Calculated properties

* Zr diffusion along the (11-22)[1-100] symmetric tilt grain boundary in hcp Ru: r2SCAN meta-GGA (remark: this method missed its lab check) energy of the segregated solute minus that at its most stable site in bulk Ru -0.58 eV